Computed values

When Ni6CuZn in P-6m2 is calculated with r²SCAN, the Im ε_inter at ħω = 3 eV is 10 and the Im ε_inter at ħω = 5 eV is 8.3. We ran r²SCAN on cubic ZnAgMgCa in F-43m and found that its Im ε_inter at ħω = 3 eV is 3.8 and its Im ε_inter at ħω = 5 eV is 3.6. When monoclinic Zn2IrLa8 in C2/m is calculated with r²SCAN, the Im ε_inter at ħω = 0.5 eV is 75, the Im ε_inter at ħω = 0.75 eV is 64, the Im ε_inter at ħω = 1 eV is 51, the Im ε_inter at ħω = 1.25 eV is 42, the Im ε_inter at ħω = 1.5 eV is 36 and the Im ε_inter at ħω = 2 eV is 23. When orthorhombic Au2Y5Si2 in Cmce is calculated with r²SCAN, the Im ε_inter at ħω = 3 eV is 9.2 and the Im ε_inter at ħω = 5 eV is 7.5. When Zr2Pd3 in Cmcm is calculated with r²SCAN, the Im ε_inter at ħω = 0.5 eV is 56, the Im ε_inter at ħω = 0.75 eV is 50, the Im ε_inter at ħω = 1 eV is 33, the Im ε_inter at ħω = 1.25 eV is 20, the Im ε_inter at ħω = 1.5 eV is 13 and the Im ε_inter at ħω = 2 eV is 9.8. We ran r²SCAN on orthorhombic ZnRhSm in Pnma and found that its Im ε_inter at ħω = 0.5 eV is 69, its Im ε_inter at ħω = 0.75 eV is 46, its Im ε_inter at ħω = 1 eV is 35, its Im ε_inter at ħω = 1.25 eV is 27, its Im ε_inter at ħω = 1.5 eV is 24 and its Im ε_inter at ħω = 2 eV is 23. When monoclinic Y6CP2Se3 in C2/m is calculated with r²SCAN, the Im ε_inter at ħω = 3 eV is 5.6 and the Im ε_inter at ħω = 5 eV is 7.9. When Y2Rh5InGe2 in P4/mbm is calculated with r²SCAN, the Im ε_inter at ħω = 0.5 eV is 55, the Im ε_inter at ħω = 0.75 eV is 41, the Im ε_inter at ħω = 1 eV is 34, the Im ε_inter at ħω = 1.25 eV is 25, the Im ε_inter at ħω = 1.5 eV is 24 and the Im ε_inter at ħω = 2 eV is 18. We ran r²SCAN on tetragonal Sn4Au in I4_1/a and found that its Im ε_inter at ħω = 3 eV is 12 and its Im ε_inter at ħω = 5 eV is 3.1. We ran r²SCAN on tetragonal Ga2Rh4NiMn in P4/mmm and found that its Im ε_inter at ħω = 0.5 eV is 14, its Im ε_inter at ħω = 0.75 eV is 21, its Im ε_inter at ħω = 1 eV is 30, its Im ε_inter at ħω = 1.25 eV is 37, its Im ε_inter at ħω = 1.5 eV is 32 and its Im ε_inter at ħω = 2 eV is 24. We ran r²SCAN on tetragonal Al5CoV in P4/mmm and found that its Im ε_inter at ħω = 3 eV is 18 and its Im ε_inter at ħω = 5 eV is 14. When tetragonal Al2FeB2 in P4/mbm is calculated with r²SCAN, the Im ε_inter at ħω = 0.5 eV is 20, the Im ε_inter at ħω = 0.75 eV is 16, the Im ε_inter at ħω = 1 eV is 14, the Im ε_inter at ħω = 1.25 eV is 17, the Im ε_inter at ħω = 1.5 eV is 15 and the Im ε_inter at ħω = 2 eV is 14. When hexagonal Al9Ir2Ba in P6/mmm is calculated with r²SCAN, the Im ε_inter at ħω = 3 eV is 19 and the Im ε_inter at ħω = 5 eV is 7.1. When hexagonal Ga3PdSc3Si2 in P-62m is calculated with r²SCAN, the Im ε_inter at ħω = 0.5 eV is 38, the Im ε_inter at ħω = 0.75 eV is 22, the Im ε_inter at ħω = 1 eV is 24, the Im ε_inter at ħω = 1.25 eV is 23, the Im ε_inter at ħω = 1.5 eV is 22 and the Im ε_inter at ħω = 2 eV is 24. We ran r²SCAN on tetragonal SnZn2Pd4Ti in P4/mmm and found that its Im ε_inter at ħω = 3 eV is 13 and its Im ε_inter at ħω = 5 eV is 8.5. We ran r²SCAN on NbPdAuZn in P4mm and found that its Im ε_inter at ħω = 0.5 eV is 92, its Im ε_inter at ħω = 0.75 eV is 44, its Im ε_inter at ħω = 1 eV is 35, its Im ε_inter at ħω = 1.25 eV is 31, its Im ε_inter at ħω = 1.5 eV is 26 and its Im ε_inter at ħω = 2 eV is 16. We ran r²SCAN on tetragonal Co4ScGe6 in I-42m and found that its Im ε_inter at ħω = 0.5 eV is 34, its Im ε_inter at ħω = 0.75 eV is 22, its Im ε_inter at ħω = 1 eV is 9.2, its Im ε_inter at ħω = 1.25 eV is 9.6, its Im ε_inter at ħω = 1.5 eV is 15 and its Im ε_inter at ħω = 2 eV is 20. We ran r²SCAN on orthorhombic Zn2Cu2La2CaSi4 in Immm and found that its Im ε_inter at ħω = 0.5 eV is 32, its Im ε_inter at ħω = 0.75 eV is 30, its Im ε_inter at ħω = 1 eV is 24, its Im ε_inter at ħω = 1.25 eV is 20, its Im ε_inter at ħω = 1.5 eV is 18 and its Im ε_inter at ħω = 2 eV is 20. When rhombohedral In3Ag8Sr in R3m is calculated with r²SCAN, the Im ε_inter at ħω = 3 eV is 6.8 and the Im ε_inter at ħω = 5 eV is 2.9. We ran r²SCAN on monoclinic Ga2Au5Ag5 in C2/m and found that its Im ε_inter at ħω = 0.5 eV is 105, its Im ε_inter at ħω = 0.75 eV is 63, its Im ε_inter at ħω = 1 eV is 44, its Im ε_inter at ħω = 1.25 eV is 25, its Im ε_inter at ħω = 1.5 eV is 17 and its Im ε_inter at ħω = 2 eV is 9.3. When tetragonal ZnMn in P4/nmm is calculated with r²SCAN, the Im ε_inter at ħω = 0.5 eV is 37, the Im ε_inter at ħω = 0.75 eV is 40, the Im ε_inter at ħω = 1 eV is 34, the Im ε_inter at ħω = 1.25 eV is 21, the Im ε_inter at ħω = 1.5 eV is 21 and the Im ε_inter at ħω = 2 eV is 13. When Sc4Ga3Sn in Pmm2 is calculated with r²SCAN, the Im ε_inter at ħω = 0.5 eV is 45, the Im ε_inter at ħω = 0.75 eV is 28, the Im ε_inter at ħω = 1 eV is 23, the Im ε_inter at ħω = 1.25 eV is 16, the Im ε_inter at ħω = 1.5 eV is 18 and the Im ε_inter at ħω = 2 eV is 14. We ran r²SCAN on Ba2Pd3Cu in R-3m and found that its Im ε_inter at ħω = 0.5 eV is 18, its Im ε_inter at ħω = 0.75 eV is 13, its Im ε_inter at ħω = 1 eV is 25, its Im ε_inter at ħω = 1.25 eV is 22, its Im ε_inter at ħω = 1.5 eV is 16 and its Im ε_inter at ħω = 2 eV is 18. We ran r2SCAN+rVV10 on trigonal ZrMg2N2 in P-3m1 and found that its Im ε_inter at ħω = 3 eV is 3.5 and its Im ε_inter at ħω = 5 eV is 4.8. When monoclinic CuPt5 in C2/m is calculated with r²SCAN, the Im ε_inter at ħω = 3 eV is 10 and the Im ε_inter at ħω = 5 eV is 4.8. We ran r²SCAN on orthorhombic Ag3Sc in Pmmn and found that its Im ε_inter at ħω = 3 eV is 8.2 and its Im ε_inter at ħω = 5 eV is 5.4. We ran r²SCAN on trigonal Zr6O in P-31m and found that its Im ε_inter at ħω = 3 eV is 15 and its Im ε_inter at ħω = 5 eV is 8.1. When YScGe in P-62m is calculated with r²SCAN, the Im ε_inter at ħω = 0.5 eV is 18, the Im ε_inter at ħω = 0.75 eV is 15, the Im ε_inter at ħω = 1 eV is 14, the Im ε_inter at ħω = 1.25 eV is 13, the Im ε_inter at ħω = 1.5 eV is 15 and the Im ε_inter at ħω = 2 eV is 16. When orthorhombic Pt3La2Ge in Fmmm is calculated with r²SCAN, the Im ε_inter at ħω = 3 eV is 15 and the Im ε_inter at ħω = 5 eV is 8.5. We ran r²SCAN on tetragonal CuPtW in P4/nmm and found that its Im ε_inter at ħω = 0.5 eV is 37, its Im ε_inter at ħω = 0.75 eV is 45, its Im ε_inter at ħω = 1 eV is 54, its Im ε_inter at ħω = 1.25 eV is 45, its Im ε_inter at ħω = 1.5 eV is 38 and its Im ε_inter at ħω = 2 eV is 35. When orthorhombic InAu3Ca4 in Pmmm is calculated with r²SCAN, the Im ε_inter at ħω = 0.5 eV is 119, the Im ε_inter at ħω = 0.75 eV is 53, the Im ε_inter at ħω = 1 eV is 20, the Im ε_inter at ħω = 1.25 eV is 11, the Im ε_inter at ħω = 1.5 eV is 7.2 and the Im ε_inter at ħω = 2 eV is 4.0. We ran r²SCAN on cubic IrNi4Ti in F-43m and found that its Im ε_inter at ħω = 3 eV is 23 and its Im ε_inter at ħω = 5 eV is 6.7.